Computed values

When the (100) surface of CdIn2GeAs4 (space group I-42m) (6.0 Å film) is calculated with HSE06, the calculated bandgap is 0.97 eV.
When Te-site Bi (next to 3 Hf) in a sheet of ordered Hf0.75Ti0.25Te2 (sublattice concentration 1/24) is calculated with PBEsol, the calculated highest occupied to lowest unoccupied eigenvalue gap is 0.000 eV.
We ran HSE06 on a slab cut parallel to the (11-20) plane of LaCrAs2 (~8 Å thick, indexed on the ordered crystal's axes) and found that its near-Fermi-level density of states (DOS, window half-width ≈ 0.2 eV) is 0.201 states/eV per atom, its spin polarisation near the Fermi level is 50.48 % and its highest spin magnetic moment among all atomic sites is 3.271 μ_B.
When Na substituting for Mg (5-fold site) in Mg3BN3 (space group P4/mmm) (1 in 24) is calculated with PBEsol, the highest spin magnetic moment among all atomic sites is 0.163 μ_B.
We ran vdW-DF on Al-site Zn (site 1 of 4) in NiCu3Al2 (space group P3m1, no. 156) (8.33% Zn substitution) and found that its spin polarisation near the Fermi level is -5.68 % and its highest spin magnetic moment among all atomic sites is 0.171 μ_B.
We ran r2SCAN on a neutral Ag monovacancy in BaLa3Ag4 (space group P4/mmm, no. 123) (32 atoms/cell) and found that its near-Fermi-level density of states (DOS, window half-width ≈ 0.4 eV) is 0.937 states/eV per atom.
We ran MACE-MPA-0 (machine-learned potential) on a neutral Hf-on-Nb antisite in HfNbTe4 (space group P-3m1, no. 164) (relative to the pure elements, supercell of 24 atoms) (remark: doubtful: it includes the strain energy of another functional's geometry) and found that its E_f is -1.19 eV.
When Y-site Sc (site 2 of 2) in Y3BiTe2 (space group C2/m, no. 12) (sublattice concentration 1/15) is calculated with r2SCAN, the near-Fermi-level density of states (DOS, window half-width ≈ 0.4 eV) is 0.473 states/eV per atom.
We ran BLYP on a (101)-oriented Au4Al surface (space group I4/m, no. 87) (11.6 Å thick) and found that its near-Fermi-level density of states (DOS, window half-width ≈ 0.2 eV) is 0.310 states/eV per atom.
We ran r2SCAN on a (010)-oriented TaRh2 surface (space group Cmmm, no. 65) (6.0 Å thick) and found that its E_vac − EF is 4.79 eV.
We ran PBEsol on Ge substituting for Ga (site 3 of 3) in InGa4Al3P8 (space group Pm) (1 in 8) and found that its substitution energy E_sub is 1.44 eV.
When Si-site Bi in WTi2C2Si (space group P6_3/mmc, no. 194) (sublattice concentration 1/8) is calculated with HSE06, the near-Fermi-level density of states (DOS, window half-width ≈ 0.4 eV) is 0.350 states/eV per atom.